DFT results

formula  symmetry  theory  average of the 20 shortest interatomic distances from the Rb site [Å]
RbYAg$_8$  #12  PBE  3.801